Computed values

| Compound | System | Theory | Remark | Result |
|---|---|---|---|---|
| zincblende GeSi | O_Ge center, ordered structure, neutral defect, O relaxed off-site, resembling an interstitial–vacancy pair | HSE | from a small supercell, whose images affect the defect strongly | on-site force constant of O along the softest direction 2.9 eV/Å²; on-site force constant of O along the intermediate principal axis 5.4 eV/Å²; on-site IFC of O (stiffest axis) 34.1 eV/Å² |
| gallium(III) phosphide | Oᵢ center, net charge -2 e | GGA-PBEsol | - | isotropic on-site force constant of O 9.9 eV/Å² |